According to DD-PBE0 + transition-state theory with r²SCAN prefactors, oxygen vacancy in amorphous In–Ga–Zn–O (In:Ga:Zn = 5:1:6) (simulation cell of 162 atoms, sample ID 3) (remark: a learned potential made the glass; not checked against measurements; corrected for the glass's own relaxation) has a log10 of the defect diffusion coefficient in cm²/s for charge state +2 at 100 °C of -22.9.
At the r²SCAN+rVV10//rev-vdW-DF2 level, CH$_{3}$N(CH$_{3}$)CH$_{2}$C(CH$_{3}$)O* → CH$_{3}$CCH$_{2}$N(CH$_{3}$)CH$_{3}$* + O* on the Al-terminated Ni$_{2}$Al$_{3}$(10-11) surface (remark: not checked against measurements) shows a ΔE$_{rxn}$ (species adsorbed separately) of -1.47 eV.
According to LC-ωPBE-D3(BJ)/SMD//B3LYP-D4, the aqueous-phase hydrolysis of the Sc-O linkage by water in the ScCl$_{2}$(H$_{2}$O)-OSc(OH)$_{2}$(H$_{2}$O) cluster representing Sc$_{2}$O$_{3}$ (extra explicit H2O: 3, medium: pure water, reaction: hydrolysis) (remark: this method missed its lab check; the metal has fewer neighbors than in many solids, so may react far more easily than its film; the metal may hold too few waters; ωB97M-V's barriers on metals are below measured ones; forms with a further bridge, which can be much lower, were left out) has an overall free-energy barrier ΔG‡ (25 °C, largest climb from the reactants or any earlier minimum) of 56.6 kJ/mol and a log₁₀(k$_{TST}$/s⁻¹) per bond (pure H₂O, 25 °C) of 2.9.
According to r²SCAN, vacant O site near the junction of Si$_{2}$N$_{2}$O with the (001) surface of Si (a-Si$_{2}$N$_{2}$O, 4.5 Å from interface 1, 2-Si-bonded site, E$_{F}$ at Si VBM, chemical potential from the O$_{2}$ molecule) (remark: one site in one model; not checked against measurements) has a defect formation energy in charge state 0 of 4.64 eV.